| Compound | Case | Method | Remark | Result |
|---|---|---|---|---|
| pristine Cu$_{2}$O (111) facet | C atom (in C2H5; bonded to 2 H and C, and to O of the surface) of reacted ZnEt2 (split into C2H5Zn (on Cu and O) and C2H5O (with O from the slab, with no bond to the surface)), coverage 0.81 per nm² | r²SCAN ΔSCF on r²SCAN+rVV10 geometries | not checked against measurements; another termination may be more stable; the surface is metastable, as it has a lower form; includes a rearrangement of the slab; other products may be lower | C 1s core-level binding energy shift, initial-state term, relative to C bonded to 2 H, C and Zn in diethylzinc vapor 2.84 eV |
| clean Ni(111) surface | C atom (in C6H18N3Ti; bonded to 3 H and N; one of 6 alike) of the adsorbed product of the step Ti(NMe2)4 → Ti(NMe2)3* + NMe2*, coverage 1.20 per nm² | r²SCAN ΔSCF on r²SCAN+rVV10 geometries | not checked against measurements; the product may have lower forms | initial-state part of the C 1s shift (relative to C bonded to 3 H and N in gaseous Ti(NMe2)4, a mean over 8 such atoms, after adding the adsorbate-free surface's work function) 1.58 eV |
| fluorinated wurtzite ZnO(10$\bar{1}$0) (F coverage 11.9 nm⁻²) | C atom (in C5HF6O2; bonded to O and 2 C; one of 2 alike) of reacted hexafluoroacetylacetone (enol) (split into C5HF6O2 (on Zn) and H (on O)), coverage 0.75 per nm² | r²SCAN ΔSCF on r²SCAN+rVV10 geometries | not checked against measurements; the surface is metastable, as it has a lower form; other products may be lower | initial-state part of the C 1s shift (relative to C bonded to O and 2 C in gaseous Hhfac, a mean over 2 such atoms) 0.75 eV |
| bare Cu(100) | C atom (in C5H5Mg; bonded to H, 2 C and Mg; one of 5 alike) of reacted MgCp2 (split into C5H5Mg (on Cu) and C5H5 (on Cu)), coverage 0.99 per nm² | r²SCAN ΔSCF on r²SCAN+rVV10 geometries | not checked against measurements; other products may be lower | initial-state part of the C 1s shift (relative to C bonded to H, 2 C and Mg in gaseous MgCp2, after adding the adsorbate-free surface's work function) 0.69 eV |
| bare W(110) | C atom (in CH3Al; bonded to 3 H and Al) of the adsorbed product of the step AlMe2* → AlMe* + Me* (earlier: AlMe3 monomer dissociates at its bond to Me), coverage 0.88 per nm² | r²SCAN ΔSCF on r²SCAN+rVV10 geometries | not checked against measurements; the product may have lower forms | initial-state part of the C 1s shift (relative to C bonded to 3 H and Al in gaseous AlMe3, after adding the adsorbate-free surface's work function) 0.94 eV |
| clean, distorted cubic TaN(100) surface | C atom (bonded to 3 H and C; one of 4 alike) of intact adsorbed Si(OEt)4, coverage 0.65 per nm² | r²SCAN ΔSCF on r²SCAN+rVV10 geometries | not checked against measurements; the thin slab distorts; the surface is metastable, as it has a lower form; the slab is probably too thin, so it may be 0.4 eV off | initial-state part of the C 1s shift (relative to C bonded to 3 H and C in gaseous Si(OEt)4, after adding the adsorbate-free surface's work function) 0.89 eV |
| OH-terminated α-cristobalite SiO$_{2}$(101) bearing 4.9 single Si–OH groups per square nanometer | C atom (bonded to H, 2 C and La; one of 15 alike) of intact adsorbed LaCp3, coverage 0.61 per nm² | r²SCAN ΔSCF on r²SCAN+rVV10 geometries | not checked against measurements | initial-state part of the C 1s shift (relative to C bonded to H, 2 C and La in gaseous LaCp3) 0.02 eV |
| clean Ge(100)-p(2×2) surface with asymmetric dimers | C atom (bonded to H and 2 C; C-C 1.38 to 1.48 Å) of intact adsorbed Pt(MeCp)Me3, coverage 0.78 per nm² | r²SCAN ΔSCF on r²SCAN+rVV10 geometries | not checked against measurements; partly dissociated, with a bond stretched by over 18%; at best metastable, as a reacted form is lower | initial-state part of the C 1s shift (relative to C bonded to H, 2 C and Pt in gaseous Pt(MeCp)Me3, 1.41, 1.43 and 2.33 Å from its heavy neighbours) 0.94 eV |
| surface-fluorinated ($\bar{1}$11)-oriented monoclinic HfO$_{2}$ (fluorine areal density 18.3 nm⁻²) | C atom (bonded to H, C and 2 Co) of intact adsorbed dicobalt hexacarbonyl tert-butylacetylene, coverage 0.76 per nm² | r²SCAN ΔSCF on r²SCAN+rVV10 geometries | not checked against measurements; the surface is metastable, as it has a lower form; a bond of the surface opens | initial-state part of the C 1s shift (relative to C bonded to H, C and 2 Co in gaseous CCTBA) 0.86 eV |
| 4H-SiC slab with SiO$_{2}$-covered polar surfaces | C atom (bonded to 1 H at 1.10 Å and 3 Si at 1.86 to 1.87 Å; bonded to the added H; 1.0 Å into the 4H-SiC from the interface at the Si face (0001) of 4H-SiC) at a Si vacancy with added 3 H (charge 0; spin moment 1 μB; 3.1 Å into the 4H-SiC from the interface at the Si face (0001) of 4H-SiC) in a stack | PBEsol ΔSCF on HSE06 geometries | atoms' shifts narrowly missed their lab check; one small model of the interface | initial-state contribution to the C 1s core-level shift relative to the mean line position inside defect-free 4H-SiC -0.13 eV; screening contribution to the C 1s binding-energy shift, referenced to the average peak position inside the 4H-SiC without the defect 0.44 eV |
| bare Co(0001) | C atom (bonded to H, 2 C and Hf; one of 10 alike) of intact adsorbed HfCp2Cl2, coverage 1.19 per nm² | r²SCAN ΔSCF on r²SCAN+rVV10 geometries | not checked against measurements | initial-state part of the C 1s shift (relative to C bonded to H, 2 C and Hf in gaseous HfCp2Cl2, after adding the adsorbate-free surface's work function) 1.52 eV |
| non-crystalline Al$_{2}$O$_{3}$ carrying 7.2 fluorine atoms per nm² of surface | C atom (bonded to O and 2 C; one of 2 alike) of intact adsorbed acetylacetone (enol), coverage 0.90 per nm² | r²SCAN ΔSCF on r²SCAN+rVV10 geometries | not checked against measurements; one small patch, and a learned potential made the glass; the surface is metastable, as it has a lower form | initial-state part of the C 1s shift (relative to C bonded to O and 2 C in gaseous Hacac, C-O 1.25 Å, C-C 1.43 to 1.50 Å) 1.99 eV |
| bare InP(110) | C atom (bonded to O and 2 C; one of 2 alike) of intact adsorbed acetylacetone (enol), coverage 0.68 per nm² | r²SCAN ΔSCF on r²SCAN+rVV10 geometries | not checked against measurements | initial-state part of the C 1s shift (relative to C bonded to O and 2 C in gaseous Hacac, C-O 1.25 Å, C-C 1.43 to 1.50 Å) 1.49 eV |